* Ta3WMo (space group C2/m), (001) surface, 11.1 Å film: SevenNet-0 (machine-learned potential) surface energy 3.36 J/m2
* magnesium zinc telluride MgZnTe2 (space group #122), (110) face, 15.5 Å film: DFT-r2SCAN surface energy 0.35 J/m2
* Ti2Al intermetallic (space group #62), (001) face, 12.6 Å film: DFT-HSE06 (remark: doubtful: it includes the strain energy of another functional's geometry) surface energy 2.06 J/m2
* (110)-oriented gamma-nickel surface, 12.2 Å film: DFT-r2SCAN (remark: doubtful: it includes the strain energy of another functional's geometry) surface energy 2.53 J/m2; vs observed: Ni (Fm-3m): mean surface energy 1.81 J/m² (solid-vapor, at the melting point)